Ti6SeS5 in P-6m2
functional: PBE
density of states within about 0.4 eV of the Fermi level: 0.570 states/eV per atom

Ta4CN in P-3
functional: PBE
density of states within about 0.4 eV of the Fermi level: 0.323 states/eV per atom